Q: What does ωB97M-V//r2SCAN+rVV10 give for ZnEt2 adsorbed on bare Ge(111), with adatoms and rest atoms (2×2) (coverage 0.60 per nm², reacted: split into ZnC2H5 (on Ge) and C2H5 (on Ge), 1 Zn-C bond opened) (remark: the same calculation in r2SCAN+rVV10 missed its lab check; other products may be lower)?
A: The reactive adsorption energy from the gas (negative if exothermic) is -2.26 eV.

Task: estimate the ωB97M-V//r2SCAN+rVV10 result for BuSH adsorbed on bare monoclinic ZrO2(-111) (coverage 0.75 per nm², reacted: split into C4H9S (on Zr) and H (on O), 1 S-H bond opened) (remark: not checked against measurements; other products may be lower).
Answer: reactive adsorption energy from the gas (negative if exothermic) -1.83 eV

Task: estimate the rev-vdW-DF2 result for the enol tautomer of acetylacetone on pristine IrO$_2$(110) (coverage 0.83 per nm², reacted: split into C5H7O2 (on Ir) and H (on O), 1 C-H bond opened) (remark: the same calculation in r2SCAN+rVV10 missed its lab check; the thin slab distorts; other products may be lower).
Answer: reactive adsorption energy from the gas (negative if exothermic) -3.84 eV

Q: What does HSE06-D3//r2SCAN+rVV10 give for CO$_2$/GaN(0001) with NH$_2$ and NH$_3$ on the top-layer Ga atoms in a 3:1 ratio (coverage 0.95 per nm², reacted: CH2NO2 (with NH2 from the surface, on Ga)) (remark: not checked against measurements; the slab has an unscreened polarization field; other products may be lower)?
A: The reactive adsorption energy from the gas (negative if exothermic) is -0.79 eV.

Q: What does RPBE-D3//r2SCAN+rVV10 give for XeF$_2$/hydroxylated wz-ZnO(0001) with a bridging OH coverage of 5.6 nm⁻² (coverage 0.92 per nm², reacted: split into Xe (unbound) and 2 × F (on Zn), 2 Xe-F bonds opened) (remark: not checked against measurements; the slab has an unscreened polarization field; other products may be lower)?
A: The reactive adsorption energy from the gas (negative if exothermic) is -2.66 eV.

Q: What does r2SCAN+rVV10 give for hexafluoroacetylacetone (enol) adsorbed on fluorinated bixbyite In2O3(111), with 3.4 bridging F per nm² (coverage 0.56 per nm², reacted: split into C5HO2F6 (on In) and H (on O), 1 O-H bond opened) (remark: not checked against measurements; other products may be lower)?
A: The reactive adsorption energy from the gas (negative if exothermic) is -2.02 eV.

Task: estimate the vdW-DF2 result for B2H6 adsorbed on bare Pd(111) (coverage 0.95 per nm², reacted: split into B2H5 (on Pd) and H (on Pd), 2 B-H bonds opened) (remark: the same calculation in r2SCAN+rVV10 missed its lab check; other products may be lower).
Answer: reactive adsorption energy from the gas (negative if exothermic) -0.44 eV

Q: What does rev-vdW-DF2//r2SCAN+rVV10 give for ZrCl$_4$ adsorbed on zb-ZnS(110) with one H$_2$S per top-layer Zn, 1/3 dissociated into SH and H (coverage 0.82 per nm², reacted: its Zr on 2 S, 1 of its Cl on 1 Zn, H2S came loose from the slab, and in the surface 1 S-Zn and 1 S-H bonds opened and 1 S-H bond formed) (remark: not checked against measurements; other products may be lower)?
A: The reactive adsorption energy from the gas (negative if exothermic) is -0.98 eV.

Task: estimate the r2SCAN+rVV10 result for SiMe3(NMe2) adsorbed on bare diamond(100), with symmetric dimers (2×1) (coverage 0.99 per nm², reacted: split into SiC4H12N (on C) and CH3 (on C), 1 Si-C bond opened) (remark: this method missed its lab check; other products may be lower).
Answer: reactive adsorption energy from the gas (negative if exothermic) -3.63 eV

Q: What does HSE06-D3//r2SCAN+rVV10 give for SiHMe3 adsorbed on hydroxylated bixbyite Y2O3(111), with 3.1 bridging OH per nm² (coverage 0.52 per nm², reacted: split into SiC3H9 (on O) and H (on Y), 1 Si-H bond opened) (remark: not checked against measurements; other products may be lower)?
A: The reactive adsorption energy from the gas (negative if exothermic) is -1.49 eV.

Q: What does r2SCAN+rVV10 give for SiH$_2$I$_2$ on unpassivated, bare Ta(110) (coverage 0.81 per nm², reacted: split into SiH (on Ta), H (on Ta) and 2 × I (on Ta), 1 Si-H and 2 I-Si bonds opened) (remark: this method missed its lab check)?
A: The reactive adsorption energy from the gas (negative if exothermic) is -7.63 eV.

Q: What does HSE06-D3//r2SCAN+rVV10 give for hexafluoroacetylacetone (enol) adsorbed on aminated monoclinic HfO2(001), with 3.8 bridging NH2 and 3.8 bridging OH per nm² (coverage 0.95 per nm², reacted: split into C5HO2F6 (on Hf) and H (on O), 1 O-H bond opened) (remark: not checked against measurements; the surface is metastable, as it has a lower form; other products may be lower)?
A: The reactive adsorption energy from the gas (negative if exothermic) is -1.48 eV.

Q: What does rev-vdW-DF2 give for SiH$_2$Cl$_2$ on the clean W-terminated WC(0001) surface (coverage 1.14 per nm², reacted: split into SiH2 (on W) and 2 × Cl (on W), 2 Si-Cl bonds opened) (remark: the same calculation in r2SCAN+rVV10 missed its lab check; other products may be lower)?
A: The reactive adsorption energy from the gas (negative if exothermic) is -4.43 eV.

Q: What does RPBE-D3//r2SCAN+rVV10 give for H2 adsorbed on bare rutile SnO2(110) (coverage 0.78 per nm², reacted: split into H (on O) and H (on Sn), 1 H-H bond opened) (remark: depends on the slab's thickness; other products may be lower)?
A: The reactive adsorption energy from the gas (negative if exothermic) is -0.94 eV.

Q: What does HSE06-D3//r2SCAN+rVV10 give for HNMe2 adsorbed on AlN(0001), with OH on three in four of the top Al atoms and H2O on the rest (coverage 1.00 per nm², reacted: C2H8N (with H from the surface, unbound)) (remark: not checked against measurements; the slab has an unscreened polarization field; the surface is metastable, as it has a lower form; other products may be lower)?
A: The reactive adsorption energy from the gas (negative if exothermic) is -1.12 eV.

Q: What does vdW-DF2 give for Cl$_2$ at the θ-TaN(0001) surface, fully NH-terminated on the next N sites (coverage 1.12 per nm², reacted: split into 2 × Cl (unbound), 1 Cl-Cl bond opened) (remark: not checked against measurements; an idealized termination; other products may be lower)?
A: The reactive adsorption energy from the gas (negative if exothermic) is -1.43 eV.

Q: What does ωB97M-V//r2SCAN+rVV10 give for ZnEt2 adsorbed on fluorinated α-Al2O3(0001), with 5.1 terminal F and 5.1 bridging F per nm² (coverage 0.73 per nm², reacted: split into ZnC2H5 (on F) and C2H5 (on Al), 1 Zn-C bond opened) (remark: not checked against measurements; other products may be lower)?
A: The reactive adsorption energy from the gas (negative if exothermic) is -1.49 eV.

Q: What does rev-vdW-DF2//r2SCAN+rVV10 give for CF2 adsorbed on α-quartz SiO2(0001) with 9.7 F per nm² (coverage 0.70 per nm², reacted: CF3 (with F from the surface, on Si)) (remark: not checked against measurements; other products may be lower)?
A: The reactive adsorption energy from the gas (negative if exothermic) is -0.75 eV.

Task: estimate the r2SCAN+rVV10 result for Zn(CH2CH3)2 on a clean GaSb(110) slab (coverage 0.63 per nm², reacted: split into ZnC2H5 (on Sb) and C2H5 (on Ga), 1 Zn-C bond opened) (remark: this method missed its lab check; other products may be lower).
Answer: reactive adsorption energy from the gas (negative if exothermic) -1.41 eV

Task: estimate the rev-vdW-DF2//r2SCAN+rVV10 result for acetone adsorbed on Si(111), with one H on each top Si atom (coverage 0.87 per nm², reacted: C3H7O (with H from the surface, on Si)) (remark: not checked against measurements; other products may be lower).
Answer: reactive adsorption energy from the gas (negative if exothermic) -1.56 eV

Q: What does rev-vdW-DF2//r2SCAN+rVV10 give for O$_3$ on clean InAs(110) (coverage 0.64 per nm², reacted: split into O2 (on As and In) and O (on As and In), 1 O-O bond opened) (remark: the same calculation in r2SCAN+rVV10 missed its lab check; other products may be lower)?
A: The reactive adsorption energy from the gas (negative if exothermic) is -4.15 eV.

Task: estimate the rev-vdW-DF2 result for O$_3$ over Pt(111) partly covered by a (2×2) O adlayer of one-quarter monolayer in fcc threefold hollows (coverage 0.94 per nm², reacted: split into O2 (on Pt) and O (on Pt), 1 O-O bond opened) (remark: not checked against measurements; other products may be lower).
Answer: reactive adsorption energy from the gas (negative if exothermic) -2.17 eV

Task: estimate the HSE06-D3//r2SCAN+rVV10 result for CoCp2 adsorbed on bare β-Ga2O3(010) (coverage 0.73 per nm², reacted: split into CoC5H5 (on O) and C5H5 (on Ga), 5 Co-C bonds opened) (remark: not checked against measurements; the surface is metastable, as it has a lower form; other products may be lower).
Answer: reactive adsorption energy from the gas (negative if exothermic) -2.44 eV

Q: What does r2SCAN+rVV10 give for CO$_2$ on unpassivated, bare Al(111) (coverage 0.91 per nm², reacted: split into O (on Al) and CO (on Al), 1 C-O bond opened) (remark: this method missed its lab check; other products may be lower)?
A: The reactive adsorption energy from the gas (negative if exothermic) is -1.89 eV.

Q: What does r2SCAN+rVV10 give for O$_3$/F-terminated TiN(111), the F filling every site of the would-be next N layer (coverage 1.08 per nm², reacted: split into O2 (on Ti) and O (on Ti), 1 O-O bond opened) (remark: not checked against measurements; an idealized termination; other products may be lower)?
A: The reactive adsorption energy from the gas (negative if exothermic) is -7.81 eV.

Q: What does HSE06-D3//r2SCAN+rVV10 give for the O$_3$/anatase TiO$_2$(001) adsorption system with a bare substrate (coverage 0.78 per nm², reacted: split into O2 (on O and Ti) and O (on O and Ti), 1 O-O bond opened) (remark: the real surface's reconstruction is left out; the surface is metastable, as it has a lower form; other products may be lower)?
A: The reactive adsorption energy from the gas (negative if exothermic) is -2.15 eV.

Q: What does rev-vdW-DF2//r2SCAN+rVV10 give for OH on (2×2)-reconstructed GaAs(100) with one H per surface As dimer (coverage 0.78 per nm², reacted: OH2 (with H from the surface, unbound)) (remark: not checked against measurements; other products may be lower)?
A: The reactive adsorption energy from the gas (negative if exothermic) is -2.66 eV.

Task: estimate the HSE06-D3//r2SCAN+rVV10 result for the ClF$_3$ adsorption complex on Si$_{0.5}$Ge$_{0.5}$(100)-(2x1) at an chlorine coverage of one atom per dimer atom (coverage 0.82 per nm², reacted: split into Cl (on Si) and 3 × F (on Si), 3 Cl-F bonds opened) (remark: not checked against measurements; one random arrangement of the alloy; other products may be lower).
Answer: reactive adsorption energy from the gas (negative if exothermic) -10.32 eV

Task: estimate the RPBE-D3//r2SCAN+rVV10 result for atomic N adsorbed on hydroxylated MgO(111), with 13.1 bridging OH per nm² (coverage 1.09 per nm², reacted: NH (with H from the surface, on O)) (remark: not checked against measurements; other products may be lower).
Answer: reactive adsorption energy from the gas (negative if exothermic) -2.35 eV

Task: estimate the r2SCAN+rVV10 result for Mg(C5H5)2/Ir(111) (clean surface) (coverage 0.98 per nm², reacted: split into MgC5H5 (on Ir) and C5H5 (on Ir), 5 Mg-C bonds opened) (remark: this method missed its lab check; other products may be lower).
Answer: reactive adsorption energy from the gas (negative if exothermic) -3.81 eV

Q: What does HSE06-D3//r2SCAN+rVV10 give for BCl$_3$ on the SrO-terminated, hydroxylated tetragonal SrTiO$_3$(001) surface (3.3 nm⁻² OH bridging two Sr atoms, 3.3 nm⁻² lattice OH) (coverage 0.83 per nm², reacted: split into BCl2 (on O and Sr) and Cl (on Sr), 1 B-Cl bond opened) (remark: not checked against measurements; the real surface's reconstruction is left out; the surface is metastable, as it has a lower form; other products may be lower)?
A: The reactive adsorption energy from the gas (negative if exothermic) is -3.61 eV.

Task: estimate the ωB97M-V//r2SCAN+rVV10 result for BCl$_3$ on the bare (110) surface of rutile GeO$_2$ (coverage 0.93 per nm², reacted: split into BCl2 (on O) and Cl (on Ge), 1 B-Cl bond opened) (remark: not checked against measurements; depends on the slab's thickness; other products may be lower).
Answer: reactive adsorption energy from the gas (negative if exothermic) -2.17 eV